First-principles data

At the DFT (PBEsol) level, tetragonal Ti3MnFe2 [P4/mmm, #123] (at a pressure of 8 GPa) shows a lowest q = 0 optical phonon frequency ν_opt (minus sign if imaginary) of 116.8 cm⁻¹.
At the r2SCAN meta-GGA level, orthorhombic AlBAsSb [Pmm2, #25] ((001) plane strained biaxially by -0.5%) shows an electronic DOS in a window of about ±0.2 eV centered on the Fermi energy of 0.038 states/eV per atom, an energy relative to the unstrained structure of 0.512 meV atom⁻¹ and a mean in-plane stress σ∥ (positive = tensile) of -0.765 GPa.
At the r2SCAN meta-GGA level, orthorhombic Zn2N [Pnnm, #58] shows a lowest q = 0 optical phonon frequency ν_opt (minus sign if imaginary) of 76.74 cm⁻¹.
At the PET-OMAD-S (machine-learned potential) level, rhombohedral CsHSe [R3m, #160] shows a formation energy from the elements of -0.72 eV/atom. In experiments on CsHSe (Pm-3m), the formation enthalpy is -36.7 kcal/mol (298 K).